Calculations on the reaction Mo(CO)6 → Mo(CO)5* + CO on amorphous SiO2 functionalized with 4.1 Si-CH3 groups per square nanometer (A = 1.45 nm² per cell) with optB88-vdW//r2SCAN+rVV10 (remark: r2SCAN+rVV10 missed its lab check on barriers; may include the release of crowding strain; one patch of a glass that a learned potential made; the slab may have a lower form) yield an activation barrier (from the adsorbed state) of 1.30 eV and a transition-state energy (relative to the separated reactants) of 0.59 eV.
Calculations on the reaction N-H* + SiMe3(NMe2) → N-SiMe3* + HNMe2 (first ligand exchange) on β-Si3N4(0001) with 6.0 NH2 and 6.0 NH per nm² (1.50 nm² cell) with HSE06-D3(BJ)//r2SCAN+rVV10 (remark: r2SCAN+rVV10 missed its lab check on barriers) yield an activation barrier (from the adsorbed state) of 1.61 eV, a transition-state energy (relative to the separated reactants) of 1.02 eV, a reverse barrier (from the adsorbed products) of 1.90 eV and an overall barrier (largest rise from any state to a later one, desorption included) of 1.61 eV.